Formula & Space group & Method & Result \\
\hline
LaKPo$_{2}$ & P6$_{3}$/mmc & PET-MAD-S 1.6 (machine-learned potential) & c$_{44}$ 16.26 GPa; Hill-averaged Poisson ratio 0.284; polycrystalline longitudinal sound velocity 2.929 km/s; isotropic aggregate V$_{S}$ 1.610 km/s; θ$_{D}$^el 155.7 K \\
Ti$_{2}$Al$_{3}$ intermetallic & P4/m & EAM (force field) & c$_{44}$ 25.21 GPa; Hill-averaged Poisson ratio 0.321; polycrystalline longitudinal sound velocity 4.815 km/s; isotropic aggregate V$_{S}$ 2.474 km/s; θ$_{D}$^el 319.1 K \\
calcium indium aluminum chloride CaInAlCl$_{6}$ & P312 & LDA & c$_{44}$ 11.29 GPa; highest Gamma-point phonon wavenumber of the calculated cell 350.6 1/cm; Hill-averaged Poisson ratio 0.363; polycrystalline longitudinal sound velocity 3.446 km/s; isotropic aggregate V$_{S}$ 1.597 km/s; θ$_{D}$^el 179.4 K \\
CaLaZnCu & P3m1 & PET-OMat-S (machine-learned potential) & c$_{44}$ 16.34 GPa; Hill-averaged Poisson ratio 0.313; polycrystalline longitudinal sound velocity 3.754 km/s; isotropic aggregate V$_{S}$ 1.959 km/s; θ$_{D}$^el 219.0 K \\
tantalum sulfide TaS$_{4}$ & P4/mcc & PET-OMAD-S (machine-learned potential) & c$_{44}$ 42.23 GPa; Hill-averaged Poisson ratio 0.174; polycrystalline longitudinal sound velocity 4.873 km/s; isotropic aggregate V$_{S}$ 3.062 km/s; θ$_{D}$^el 382.1 K \\
Ti2Hf3CN4 & P-6m2 & PET-OMat-S (machine-learned potential) & c$_{44}$ 34.58 GPa; Hill-averaged Poisson ratio 0.323 \\
sodium calcium lanthanum hydride NaCaLaH$_{6}$ & P3 & PET-MAD-S 1.6 (machine-learned potential) & c$_{44}$ 37.49 GPa; Hill-averaged Poisson ratio 0.168; polycrystalline longitudinal sound velocity 5.174 km/s; isotropic aggregate V$_{S}$ 3.269 km/s; θ$_{D}$^el 458.6 K \\
scandium aluminum nitride Sc$_{4}$Al$_{3}$N$_{7}$ & R$\bar{3}$m & PBEsol & c$_{44}$ 160.8 GPa; Hill-averaged Poisson ratio 0.207; polycrystalline longitudinal sound velocity 10.25 km/s; isotropic aggregate V$_{S}$ 6.230 km/s; θ$_{D}$^el 953.2 K \\